DFT results

Ti(NH3)Br3* → Ti(NH2)Br3* + H* on N/Ti-terminated TiN(100) by rev-vdW-DF2 -> r(N···H) of the scissile bond in the transition structure 1.37 Å, TS imaginary mode frequency with a frozen slab (absolute value) 1421 cm⁻¹, net adsorbate charge at the transition state from Bader analysis -0.41 e, ZPE(TS) − ZPE(reactant state) -0.13 eV